1. trigonal TaTiN(0001) slab (P3m1, #156): r2SCAN+rVV10 surface energy γ 3.30 J/m2
2. hexagonal Sn$_3$Zr$_5$O(10$\bar{1}$1) slab (P6$_3$/mcm, #193): r2SCAN surface energy γ 1.52 J/m2
3. NaMo6Se8 (R-3), (11-20) surface: r2SCAN surface energy γ 0.40 J/m2
4. tetragonal TaGdBa$_2$O$_6$(001) slab (I4/m, #87): r2SCAN surface energy γ 1.09 J/m2